HSE06@PBE run on Zn2GeS4 (101) [I-42m], t_film = 4.7 Å finished: EA = 3.10 eV
DFT (LDA) run on InGaAlAs3 (010) [Imm2], t_film = 6.2 Å finished: EA = 4.88 eV